- single H$_2$ molecule on a pristine free-standing 1H-MoS$_2$ monolayer, at the transition state for permeation: r2SCAN+rVV10 (remark: the gas bonds to the opening on its way, and may stay there; the molecule splits and forms again on the way) maximum displacement of the membrane atoms 0.19 Å, host-sheet strain energy E$_{strain}$ 1.04 eV, magnetic moment from the integrated net spin density 2 μB